Calculations on NaLiPbGeBr3Cl3 (R3) (2 + 2 superlattice) with HSE06 yield a mass per unit volume of 3.519 g/cc, an avg. NN distance r_NN of 2.540 Å, a cell parameter a of 7.250 Å, a lattice parameter c of 40.78 Å, an avg. distance from Cl to its 4 NNs of 2.894 Å and an avg. distance from Br to its 4 NNs of 2.977 Å. With r2SCAN, we obtain for Ag2 La1 Pb2 (#139) a mass per unit volume of 9.620 g/cc, an avg. NN distance r_NN of 2.987 Å, a cell parameter a of 4.608 Å, a lattice parameter c of 12.50 Å and an avg. distance from Pb to its 5 NNs of 2.858 Å. With r2SCAN, we obtain for Co2 Fe1 Ru1 Sc8 (#18) (2:2 superlattice) a mass per unit volume of 4.667 g/cc, an avg. NN distance r_NN of 2.697 Å, a cell parameter a of 5.731 Å, a b-axis lattice constant of 6.279 Å, a lattice parameter c of 12.54 Å and an avg. distance from Ru to its 10 NNs of 2.762 Å. Calculations on Co1 Ge2 Pd1 (#14) (2:2 superlattice) with r2SCAN yield a mass per unit volume of 8.959 g/cc, an avg. NN distance r_NN of 2.371 Å, a cell parameter a of 6.825 Å, a b-axis lattice constant of 6.130 Å, a lattice parameter c of 5.504 Å and a lattice angle β of the conventional cell of 90.11 degrees. Calculations on Ag1 Au1 Co2 Cu2 Sn2 (#47) (1:1 superlattice) with r2SCAN yield a mass per unit volume of 11.06 g/cc, an avg. NN distance r_NN of 2.653 Å, a cell parameter a of 3.924 Å, a b-axis lattice constant of 4.209 Å, a lattice parameter c of 7.156 Å and an avg. distance from Ag to its 12 NNs of 2.766 Å. With r2SCAN, we obtain for Ag1 Ir2 Mo2 Pt1 W2 (#6) (2:2 superlattice) a mass per unit volume of 17.02 g/cc, an avg. NN distance r_NN of 2.745 Å, a cell parameter a of 8.960 Å, a b-axis lattice constant of 2.760 Å, a lattice parameter c of 9.838 Å and a lattice angle β of the conventional cell of 90.00 degrees. Calculations on Au1 Ga1 S2 (#122) with PBEsol yield a mass per unit volume of 6.493 g/cc, an avg. NN distance r_NN of 2.359 Å, a cell parameter a of 5.614 Å, a lattice parameter c of 10.73 Å and an avg. distance from Au to its 4 NNs of 2.478 Å. Calculations on Nb1 Pd6 Ta1 (#25) (1:1 superlattice) with r2SCAN yield a mass per unit volume of 12.37 g/cc, an avg. NN distance r_NN of 2.748 Å, a cell parameter a of 4.572 Å, a b-axis lattice constant of 5.502 Å, a lattice parameter c of 4.868 Å and an avg. distance from Nb to its 12 NNs of 2.786 Å. With r2SCAN, we obtain for Au2 Ta3 W3 (#148) (2:2 superlattice) a mass per unit volume of 18.33 g/cc, an avg. NN distance r_NN of 2.599 Å, a cell parameter a of 7.211 Å, a lattice parameter c of 17.96 Å, an avg. distance from Ta to its 14 NNs of 2.996 Å and an avg. distance from W to its 14 NNs of 2.967 Å. Calculations on Co4Ni4N (I4/mmm) (1 + 1 superlattice) with PBEsol yield a mass per unit volume of 8.991 g/cc, an avg. NN distance r_NN of 1.988 Å, a cell parameter a of 4.987 Å, a lattice parameter c of 7.196 Å, an average distance between each Co atom and its closest neighbour of 1.834 Å and an average distance between each Ni atom and its closest neighbour of 2.180 Å. With r2SCAN, we obtain for Ir4 Pd1 V1 (#12) a mass per unit volume of 18.24 g/cc, an avg. NN distance r_NN of 2.697 Å, a cell parameter a of 4.672 Å, a b-axis lattice constant of 8.154 Å, a lattice parameter c of 4.675 Å and a lattice angle β of the conventional cell of 108.8 degrees. Calculations on Ag2 Hg1 Pd4 Zn1 (#123) (1:1 superlattice) with r2SCAN yield a mass per unit volume of 11.80 g/cc, an avg. NN distance r_NN of 2.740 Å, a cell parameter a of 4.263 Å, an avg. distance from Zn to its 8 NNs of 2.717 Å and an avg. distance from Hg to its 8 NNs of 2.717 Å. Calculations on Cd3 S1 Se1 Te4 Zn3 (#6) (1:1 superlattice) with r2SCAN yield a mass per unit volume of 5.508 g/cc, an avg. NN distance r_NN of 2.581 Å, a cell parameter a of 7.560 Å, a b-axis lattice constant of 4.324 Å, a lattice parameter c of 10.65 Å and a lattice angle β of the conventional cell of 90.01 degrees. With r2SCAN, we obtain for Ba6 S5 (#12) a mass per unit volume of 4.104 g/cc, an avg. NN distance r_NN of 3.176 Å, a cell parameter a of 7.874 Å, a b-axis lattice constant of 13.63 Å, a lattice parameter c of 7.872 Å and a lattice angle β of the conventional cell of 109.5 degrees. With r2SCAN, we obtain for rock-salt HgSe (Fm-3m) a mass per unit volume of 9.770 g/cc, an avg. NN distance r_NN of 2.875 Å, a cell parameter a of 5.750 Å and an avg. distance from Hg to its 6 NNs of 2.875 Å. In the lab, HgSe (tiemannite, F-43m) shows a density of 8.24 g/cm³ (calculated from X-ray cell). Calculations on Co2 Cu1 Fe3 Ir2 (#123) (2:2 superlattice) with PBEsol yield a mass per unit volume of 12.80 g/cc, an avg. NN distance r_NN of 2.463 Å, a cell parameter a of 4.040 Å, a lattice parameter c of 11.66 Å, an avg. distance from Ir to its 12 NNs of 2.662 Å and an avg. distance from Co to its 12 NNs of 2.558 Å. With r2SCAN, we obtain for Al2 Co1 Cu1 Pt1 (#25) (1:1 superlattice) a mass per unit volume of 9.489 g/cc, an avg. NN distance r_NN of 2.468 Å, a cell parameter a of 2.793 Å, a b-axis lattice constant of 3.528 Å, a lattice parameter c of 13.20 Å and an avg. distance from Cu to its 12 NNs of 2.661 Å. With r2SCAN, we obtain for Pd2Ga3 (P-3m1) a mass per unit volume of 8.633 g/cc, an avg. NN distance r_NN of 2.536 Å, a cell parameter a of 4.248 Å, a lattice parameter c of 5.195 Å and an avg. distance from Ga to its 6 NNs of 2.646 Å. Calculations on Ga1 Hf1 In1 Ti1 (#99) with r2SCAN yield a mass per unit volume of 9.241 g/cc, an avg. NN distance r_NN of 2.849 Å, a cell parameter a of 2.981 Å, a lattice parameter c of 8.311 Å and an avg. distance from Ga to its 12 NNs of 2.877 Å. With r2SCAN, we obtain for Pd6CuAuIn2 (C2) (1 + 1 superlattice) a mass per unit volume of 11.88 g/cc, an avg. NN distance r_NN of 2.740 Å, a cell parameter a of 4.722 Å, a b-axis lattice constant of 14.58 Å, a lattice parameter c of 4.724 Å and a lattice angle β of the conventional cell of 104.0 degrees. Calculations on Ge1 Si1 Ta1 V2 Zr1 (#6) (2:2 superlattice) with r2SCAN yield a mass per unit volume of 8.395 g/cc, an avg. NN distance r_NN of 2.576 Å, a cell parameter a of 7.154 Å, a b-axis lattice constant of 3.619 Å, a lattice parameter c of 7.255 Å and a lattice angle β of the conventional cell of 90.08 degrees. With r2SCAN, we obtain for Ge1 Ni1 Ru1 Si1 Sr1 (#44) (3:3 superlattice) a mass per unit volume of 6.407 g/cc, an avg. NN distance r_NN of 2.536 Å, a cell parameter a of 4.046 Å, a b-axis lattice constant of 4.054 Å, a lattice parameter c of 33.00 Å and an avg. distance from Ge to its 4 NNs of 2.401 Å. Calculations on Zr3SiB (Cmcm) with r2SCAN yield a mass per unit volume of 5.751 g/cc, an avg. NN distance r_NN of 2.471 Å, a cell parameter a of 3.638 Å, a b-axis lattice constant of 10.93 Å, a lattice parameter c of 9.075 Å and an avg. distance from B to its 6 NNs of 2.393 Å. Calculations on Ti4GeBCP (P-6m2) (2 + 2 superlattice) with r2SCAN yield a mass per unit volume of 4.908 g/cc, an avg. NN distance r_NN of 2.297 Å, a cell parameter a of 3.188 Å, a lattice parameter c of 24.45 Å, an avg. distance from C to its 6 NNs of 2.172 Å and an avg. distance from B to its 6 NNs of 2.221 Å.